DFT results

1. reaction MoCp(CO)(NO)* → Mo(CO)(NO)* + (Cp)* on Mo(321): harmonic transition-state theory on r²SCAN+rVV10//rev-vdW-DF2 (remark: the same calculation in rev-vdW-DF2 missed its lab check on barriers; the barrier may be too low, as DFT didn't follow the whole path; the saddle is mainly another motion than the bond's breaking) log10 of the forward rate constant in s⁻¹ (200 °C) 12.1, log10 of the forward rate constant in s⁻¹ (300 °C) 12.2, log10 of the forward rate constant in s⁻¹ (400 °C) 12.3, log10 of the backward rate constant in s⁻¹ (300 °C, per site at unit coverages) 5.9
2. reaction Ru(acac)* → Ru* + acac* on Ru(10-15), acac: acetylacetonate: harmonic transition-state theory on RPBE//rev-vdW-DF2 log10 of the forward rate constant in s⁻¹ (200 °C) 7.4, log10 of the forward rate constant in s⁻¹ (300 °C) 8.3, log10 of the forward rate constant in s⁻¹ (400 °C) 8.9, log10 of the backward rate constant in s⁻¹ (300 °C, per site at unit coverages) 6.1